Formula, Space group, Case, Theory, Remark, Result
α-cristobalite SiO2(101) at a single-silanol coverage of 4.9 groups/nm², -, "etch step (*O)SiF3 + COF2(g) → *OCOF + SiF4(g) (COF2 breaking the last Si-O back bond; once the site has reacted with 2 HF), in-plane cell area of 1.63 nm²", r²SCAN+rVV10, -, Si-F distance at the transition state (a bond that the reaction forms) 1.85 Å; O-C distance at the transition state (a bond that the reaction forms) 1.86 Å; scissile F–C bond length in the transition structure 1.63 Å; scissile Si–O bond length in the transition structure 1.78 Å; lower limit for the imaginary reaction-coordinate frequency of the activated complex 292 cm^-1
a-InGaZnO4 (cooling rate 270 K/ps), -, "Zn atom (bonded to 5 O at 1.92 to 2.30 Å), quenched structure 4, no defects", LAK on r²SCAN geometries, such values missed their lab check; a learned potential made the glass, ⁶⁷Zn NMR quadrupolar coupling parameter C_Q -31.6 MHz
Ru, "P6_3/mmc, #194", "isolated 1.71 nm thick (0001) slab, thickness: 8 atomic layers, adsorbate: O (ordered, top side only), coverage: 7.9 atoms/nm²", r2SCAN, not checked against measurements, "adsorption energy per O atom relative to ½ O2 (negative = bound, no ZPE) -2.83 eV"
gas-phase reaction Mo(CF3)F5 → MoF5 + CF3, -, -, a collision-limit estimate on CCSD(T)//PBE0-D3(BJ), not checked against measurements, log10 of an upper bound on the high-pressure rate constant in s⁻¹ at 200 °C 10.3; log10 of an upper bound on the high-pressure rate constant in s⁻¹ at 300 °C 12.0; log10 of an upper bound on the high-pressure rate constant in s⁻¹ at 400 °C 13.1
the gas-phase reaction HfCl3(NHEt) → HfCl3 + NHEt, -, -, ωB97M(2)//PBE0-D3(BJ), not checked against measurements, enthalpy of bond dissociation at 298 K 429.6 kJ mol⁻¹
"β-Ga2O3 film (C2/m phase, (001) orientation, free-standing, 6 cation layers)", -, "planes indexed in a 12.2 × 3.0 × 5.8 Å lattice, (2×1) surface mesh, loading of 4 H2O/37 Å² on each face", r²SCAN+rVV10, not checked against measurements, energy relative to the bulk β (C2/m) phase and free H2O at 0 K -162.3 meV per cation
the reaction Mo(NH)(OH)* → MoO(NH)* + H* on Mo/N-terminated β-Mo2N(001), -, -, rev-vdW-DF2, -, "breaking O-H bond distance at the TS 1.34 Å; magnitude of the imaginary vibrational wavenumber at the saddle point, slab kept rigid 1329 cm^-1; net adsorbate charge at the transition state from Bader analysis -0.50 e; zero-point vibrational energy correction to the forward reaction barrier -0.13 eV"
bare W(110) surface, -, "reaction C2H3O2* + NH3 → AcOH + NH2* at a full inhibitor layer of acetic acid (bound by AcOH → C2H3O2* + ½ H2; 7.4 per nm²), 1.48 nm² periodic slab, gas held at 10 Pa", transition-state theory on r²SCAN+rVV10, this method missed its lab check on layers' densities and losses, "Arrhenius E_a of the reaction from the adsorbed state at 250 °C 1.55 eV; log10 A (s⁻¹), reaction from the adsorbed state, 250 °C 9.9; log10 of the first-order rate constant for reaction of the adsorbed species, in s⁻¹, at 250 °C -5.0; log10(k_−1/s⁻¹) for the reverse step at 250 °C 9.7; Arrhenius activation energy of the gaseous product's desorption step, 250 °C 0.76 eV; log10 of the frequency factor for desorption of the gaseous product in s⁻¹ at 250 °C 18.9"